Computed values

Calculations on TaTiMoRh (space group P4mm) with hybrid DFT (HSE06) yield an energy of formation of -0.56 eV per atom.
Calculations on Ga7NAs6 (space group R3) with DFT-PBEsol yield an energy of formation of -0.28 eV per atom.
Calculations on SrCaTe2 (space group R-3m) with DFT (LDA) yield an energy of formation of -1.75 eV per atom.
Calculations on Sr2PdPtGe6 (space group Amm2) with DFT-PBEsol yield an energy of formation of -0.64 eV per atom.
With DFT (r2SCAN), we obtain for Cd2BeSeTe2 (space group Imm2) an energy of formation of -0.54 eV per atom.
Calculations on YHSeS (space group Pm) with r2SCAN+rVV10 yield an energy of formation of -1.48 eV per atom.
Calculations on NaCaAs (space group F-43m) with mBEEF yield an energy of formation of -1.00 eV per atom.
With DFT-PBEsol, we obtain for Be2MgCdSe4 (space group I-4) an energy of formation of -0.82 eV per atom.
Calculations on TiCr3 (space group Immm) with DFT-PBEsol yield an energy of formation of 0.01 eV per atom.
With OFR2, we obtain for RhPt (space group Pmmn) an energy of formation of -0.02 eV per atom.
Calculations on Sc4Zn3Ga (space group R-3m) with DFT (LDA) (remark: doubtful: it includes the strain energy of another functional's geometry) yield an energy of formation of -0.48 eV per atom.
With AM05, we obtain for TaNbRh2Pt2Zn2 (space group C222) an energy of formation of -0.58 eV per atom.
Calculations on ScCu2Ga3 (space group P6/mmm) with DFT-PBEsol yield an energy of formation of -0.31 eV per atom.
Calculations on Be3CdZn3S7 (space group R3m) with PET-OMAD-S (machine-learned potential) yield an energy of formation of -0.85 eV per atom.
With hybrid DFT (HSE06), we obtain for TiSiO4 (space group C2221) an energy of formation of -3.04 eV per atom.
With hybrid DFT (HSE06), we obtain for MoSiC2 (space group P63mc) (remark: doubtful: it includes the strain energy of another functional's geometry) an energy of formation of 0.34 eV per atom.
With DFT (r2SCAN), we obtain for TiPdNiIn (space group F-43m) an energy of formation of -0.46 eV per atom.
Calculations on Cu2CdSiSe4 (space group I-42m) with r2SCAN+D3(BJ)-ATM yield an energy of formation of -0.46 eV per atom.
Calculations on LiAgTa2Se6 (space group R3) with DFT (LDA) yield an energy of formation of -0.57 eV per atom.
With MACE-MPA-0 (machine-learned potential), we obtain for HgGeO3 (space group R-3c) an energy of formation of -1.07 eV per atom.
Calculations on CsZnInF6 (space group P312) with DFT-PBEsol yield an energy of formation of -2.55 eV per atom.
With DFT (LDA), we obtain for ScAuZnIn (space group F-43m) an energy of formation of -0.54 eV per atom.
With DFT-PBEsol, we obtain for Sc2TeS2 (space group Cc) an energy of formation of -1.65 eV per atom.
Calculations on Ba2Pd (space group I4/mmm) with MACE-MPA-0 (machine-learned potential) yield an energy of formation of -0.37 eV per atom.